First-principles data

Within LAK, H4SnNCl3 (space group R3) is found to have an E$_{f}$ of -0.87 eV atom⁻¹.

Within HSE06, trigonal RbKPb$_{2}$Sb$_{2}$ (space group P3m1, trigonal) is found to have an E$_{f}$ of -0.36 eV atom⁻¹.

tetragonal Fe$_{5}$IrSi$_{2}$ (space group P$\bar{4}$m2, tetragonal) was studied in AM05, where its E$_{f}$ equals -0.41 eV atom⁻¹.

Within r²SCAN, tetragonal Sc$_{2}$CoGa (space group P4/mmm, tetragonal) is found to have an E$_{f}$ of -0.55 eV atom⁻¹.

Within vdW-DF2, hexagonal Mg$_{3}$La$_{3}$Pt$_{2}$Ag (space group P$\bar{6}$2m, hexagonal) (remark: doubtful: it includes the strain energy of another functional's geometry) is found to have an E$_{f}$ of -0.79 eV atom⁻¹.

Hf2Ti6SiGe3 (space group C2) was studied in LDA (remark: doubtful: it includes the strain energy of another functional's geometry), where its E$_{f}$ equals -0.64 eV atom⁻¹.

Within PET-OMAD-S (machine-learned potential), orthorhombic Ag$_{7}$Al (space group Pmmm, orthorhombic) is found to have an E$_{f}$ of -0.03 eV atom⁻¹.

tetragonal BaIn$_{6}$Si$_{2}$ (space group P4/mmm, tetragonal) was studied in LDA, where its E$_{f}$ equals -0.13 eV atom⁻¹.

Be4FeGe (space group F-43m) was studied in MACE-MPA-0 (machine-learned potential), where its E$_{f}$ equals -0.07 eV atom⁻¹.

hexagonal RuGa$_{2}$Al$_{6}$ (space group P$\bar{6}$2m, hexagonal) was studied in r²SCAN, where its E$_{f}$ equals -0.21 eV atom⁻¹.

Within PET-OMat-S (machine-learned potential), monoclinic Pb$_{2}$STe (space group C2/m, monoclinic) is found to have an E$_{f}$ of -0.46 eV atom⁻¹.

Within PET-MAD-S 1.6 (machine-learned potential), rhombohedral CuZr (space group R$\bar{3}$m, rhombohedral) (remark: doubtful: it relaxed to a cell whose proportions differ from the given one's by over 8%) is found to have an E$_{f}$ of 0.18 eV atom⁻¹.